Simulation summary

Task: estimate the RPBE result for W on Ni's site in NiSi2 (Fm-3m) (remark: not checked against measurements; the real crystal may never be dilute in its defects; may not be converged with the cell's size).
Answer: formation energy relative to that of W's most stable site (extreme Ni-rich limit, where a native defect costs no energy) 0.44 eV